Simulation summary

Formula & Symmetry & Functional & Result \\
\hline
C17H16O3 & P21 & HSE06 hybrid DFT & calculated least direct gap 3.15 eV; calculated band gap with spin-orbit coupling 3.09 eV \\
SrVO$_{3}$ & P4/mbm & HSE06 hybrid DFT & calculated least direct gap 1.51 eV \\